First-principles data

HP2-SiS₂ (space group P2₁/c) by LDA (remark: doubtful) → hole effective mass (harmonic mean over directions) 1.663 m_0
GaNb₂C (space group R3̄m) by r2SCAN-L → cell volume per atom 15 Å³ per atom
Ti₅Co₄Ta (space group P4/mmm) by SevenNet-0 (machine-learned potential) (remark: doubtful: it relaxed to a cell whose proportions differ from the given one's by over 8%) → E_f -0.4 eV atom⁻¹
Mn₂Cd₂SSe₃ (space group P1), +2.4% uniaxial deformation along [001], cell otherwise fixed by HSE06 → hole effective mass (harmonic mean over directions) 0.645 m_0, maximum site-projected spin moment 4.503 μB
CrS (space group P6₃/mmc), -1.2% (0001) biaxial strain by PBEsol → net spin moment 0.0 Bohr magnetons per atom
ScCo2Ga (space group Cmcm), on the lattice of ScPt2Ga by r2SCAN → electronic DOS in a window of about ±0.2 eV centered on the Fermi energy 0.552 states/eV per atom, spin polarisation in the vicinity of the Fermi level 0.39 %, maximum site-projected spin moment 1.542 μB
Mo₄CrNb (space group Cmmm) by PBEsol (remark: without LO-TO splitting) → highest Γ-point phonon frequency 279 cm^-1
V₃C (space group Pmmn) by PET-OMAD-S (machine-learned potential) → lowest ω_opt(Γ) (< 0 if imaginary) 128.4 cm^-1
CoTa₈ (space group I4/mmm), -3% equibiaxial strain in (001), other strain components zero by EAM (force field) → E_strained − E_unstrained 37.02 meV atom⁻¹, mean in-plane stress σ∥ (positive = tensile) -12.14 GPa
CoRbF₃ (space group P4/mmm) by r2SCAN → cell volume per atom 14 Å³ per atom
Al₅NbTi₆ (space group P2/m), P = 12 GPa by r2SCAN → cell volume per atom 15 Å³ per atom
BaCdMnZn2As2O2 (space group I4mm) by SevenNet-0 (machine-learned potential) → lowest ω_opt(Γ) (< 0 if imaginary) -39.12 cm^-1